Calculated properties

Within DFT-r2SCAN, rhombohedral YTa2N2 (No. 166) is found to have a shear modulus μ of 130.5 GPa and a Young's modulus (Y) of 333 GPa. LaAu2Al (Cmcm) was studied in DFT-PBE, where its shear modulus μ equals 20.7 GPa and its Young's modulus (Y) equals 58 GPa. Within DFT-PBE, Tb3Nb2B10 (P6/mmm) is found to have a shear modulus μ of 196.4 GPa and a Young's modulus (Y) of 448 GPa. Within DFT-r2SCAN, tetragonal TiSiAs (No. 139) is found to have a shear modulus μ of 98 GPa and a Young's modulus (Y) of 236 GPa. Within r²SCAN+rVV10, monoclinic NaBeBO3 (No. 14) is found to have a shear modulus μ of 46 GPa and a Young's modulus (Y) of 113 GPa. tetragonal OsO2 (No. 136) was studied in DFT-PBE, where its shear modulus μ equals 101 GPa and its Young's modulus (Y) equals 270 GPa. monoclinic GdHfF7 (No. 4) was studied in DFT-r2SCAN, where its shear modulus μ equals 31 GPa and its Young's modulus (Y) equals 77 GPa. Within DFT-r2SCAN, Cr2Ga3 (P4/m) is found to have a shear modulus μ of 48 GPa and a Young's modulus (Y) of 120 GPa. Within DFT-r2SCAN, EuTa2W2C5 (R-3m) is found to have a shear modulus μ of 180 GPa and a Young's modulus (Y) of 445 GPa. Within DFT-PBE, hexagonal NbFeB (No. 189) is found to have a shear modulus μ of 162 GPa and a Young's modulus (Y) of 403 GPa. Within DFT-r2SCAN, orthorhombic TiVCoB2 (No. 65) is found to have a shear modulus μ of 185 GPa and a Young's modulus (Y) of 440 GPa. hexagonal RbBeAs (No. 194) was studied in r²SCAN+rVV10, where its shear modulus μ equals 33 GPa and its Young's modulus (Y) equals 78 GPa. cubic La3Mg (No. 221) was studied in DFT-r2SCAN, where its shear modulus μ equals 19 GPa and its Young's modulus (Y) equals 47 GPa. NiAs-type PtBi (P63/mmc) was studied in DFT-r2SCAN, where its shear modulus μ equals 32 GPa and its Young's modulus (Y) equals 88 GPa. Within DFT-r2SCAN, high-temperature BaSiO3 is found to have a shear modulus μ of 31.4 GPa and a Young's modulus (Y) of 80 GPa. tetragonal LuThN2 (No. 141) was studied in DFT-r2SCAN, where its shear modulus μ equals 104 GPa and its Young's modulus (Y) equals 263 GPa.